MS2 run on lead(II) oxide (No. 31) (remark: doubtful) finished: effective mass of electrons = 0.26 m_0
PBE run on WAg (Pm-3m) finished: E_f = 1.19 eV/atom
GW (G0W0 from PBEsol) run on Cu₂GaInO₄ (No. 164) finished: calculated smallest valence-to-conduction band gap at the same k-point = 2.009 eV
PET-MAD-S 1.6 (machine-learned potential) run on S₅TaV (No. 107) finished: lowest q = 0 optical phonon frequency ν_opt (minus sign if imaginary) = -88.28 1/cm